Simulation summary

## ScAsS2 (P1)
rev-vdW-DF2 results
E_f: -1.3 eV atom⁻¹

## LiTaPtCd (F-43m)
PET-OMat-S (machine-learned potential) results
E_f: -0.3 eV atom⁻¹